Calculated properties

1. La3Fe2AlO9 (No. 65): PET-OMat-S (machine-learned potential) cell volume per atom 11.9 Å^3/atom
2. TiZrN2 (No. 187), +2% isotropic strain within the (10-10) plane: revTPSS near-Fermi-level density of states (DOS, window half-width ≈ 0.2 eV) 0.291 states/eV per atom, avg. Fermi velocity vF 5.209 10⁵ m/s
3. TaNb2P3 (No. 187): GGA-PBE cell volume per atom 16.0 Å^3/atom
4. Pb2AlTaO6 (No. 225): r²SCAN+rVV10 min. optical phonon freq. at Γ (imag. as negative) 32.33 cm⁻¹